With PBEsol0+SOC, we obtain for tetragonal ordered HgS0.25Se0.25Te0.5 [I-42m] (uniaxially strained by +1.2% along [110]) an energy relative to the unstrained cell of 0.751 meV/atom and a uniaxial stress, positive in tension of 0.642 GPa. With r²SCAN+rVV10, we obtain for Zr2CO [P4/mmm] a density of states within about 0.2 eV of the Fermi level of 0.353 states/eV per atom and a mean Fermi velocity of 7.652 10⁵ m/s.